DFT results

Calculations on ThNF [P4/nmm] with HSE06 yield an average volume per atom of 16.0 Å^3/atom. With r²SCAN+rVV10, we obtain for Na2GeAs2 [Ibam] a mass per unit volume of 3.61 g/cm3, a formation energy with respect to competing phases of 32 meV/atom and a cohesion energy of 2.88 eV per atom. Calculations on Ba2Ge2HF [R3m] with r2SCAN yield an E_f of -1.47 eV per atom. With HSE06, we obtain for Ag5Au3S4 [R-3m] a theoretical minimum direct band gap of 1.96 eV and a theoretical energy gap including spin-orbit interaction of 1.87 eV. With r²SCAN, from the Fermi surface, we obtain for alpha″-Fe8N a mean free-carrier plasma frequency ωpl of 2.89 eV. Calculations on TlMgCl3 [Pnma] with r²SCAN+rVV10 yield an E_f of -1.84 eV per atom. Calculations on defect stannite CdIn2Te4 with r²SCAN, of the electrons alone, at long wavelengths yield a n_max − n_min of 0.023 and a refractive index n of 2.930. Calculations on CaPdH2 [P4/mmm] with r²SCAN+rVV10 yield a magnetic moment of 0.00 μ_B/atom. Calculations on AlB2-type ScB2 with r2SCAN yield a phonon-limited resistivity at 300 K along the most conductive direction (r2SCAN) of 8.42 μΩ cm, a resistivity ratio of the least conductive to the most conductive direction at the r2SCAN level of 1.11, an electrical resistivity due to phonon scattering at 77 K, calculated with Ziman's formula and the r2SCAN functional of 0.22 μΩ cm, a phonon-limited (1/ρ)(dρ/dT) at T = 300 K from r2SCAN of 0.56 % per K, a τ_Drude (300 K, r2SCAN) of 18.1 fs and a Drude plasma frequency calculated with r2SCAN of 5.57 eV. Calculations on Rb2LiYBr6 elpasolite with DD-r²SCANH with spin-orbit coupling yield a difference between the lowest direct and fundamental band gaps (E_dir − Eg) in DD-r2SCANH of 0.00 eV. With PBEsol, we obtain for Au5Ga4Sb3 [R-3m] (wavelength: 633, thickness: 10) a lowest plasma energy ħω_p over all polarisations of 4.59 eV, a median-to-maximum ratio of the plasma frequencies along the three principal axes of 1, a reflectance at 633 nm of 79 %, a plasmonic figure of merit −ε′/ε″ at 633 nm of 1.22, a L* value of 91 and a color coordinate a* of 0.00. Calculations on Hg2SnS4 [I-4] with r2SCAN yield a mass per unit volume of 5.95 g/cm3, a formation energy with respect to competing phases of 43 meV/atom and a cohesion energy of 2.59 eV per atom. Calculations on Nd2Ti2O7 [P-1] with r2SCAN yield an electronic contribution to the dielectric constant of 5.18, a lowest optical phonon frequency at Γ of 50 1/cm, a maximum zone-center phonon frequency with LO-TO splitting of 814 1/cm and a mean wavenumber of the polar vibrational modes of 113 1/cm. With G0W0 from r²SCAN (with r²SCAN's spin-orbit coupling added), we obtain for KAsS2 [Cc] a theoretical Eg^dir (G0W0+SOC) of 4.20 eV and a theoretical direct QP gap minus fundamental QP gap (G_0W_0, SOC included) of 0.08 eV. With HSE06, we obtain for ordered Ba2Hg0.5Zn0.5As2 [I222] a theoretical electronic band gap of 1.02 eV. With r²SCAN+rVV10, we obtain for RbPdTlH2 [P-6m2] a mass per unit volume of 6.11 g/cm3, a formation energy with respect to competing phases of 85 meV/atom, a cohesion energy of 2.66 eV per atom and a DOS at the Fermi level of 0.16 per eV per atom.